Simulation summary

When dialuminum trisulfide (space group R-3) is calculated with LDA, the volume is 17.1 Å³ per atom. We ran PBEsol on Ti$_2$VTa$_2$C$_5$ (space group R-3m) (+0.75% equibiaxial strain in (0001)) and found that its volume is 10.2 Å³ per atom.